DFT results

## HfVO4 [Cmmm, orthorhombic], +1.5% equibiaxial strain in (001)
CHGNet 0.3.0 (machine-learned potential) results
average volume per atom: 11.7 Å^3/atom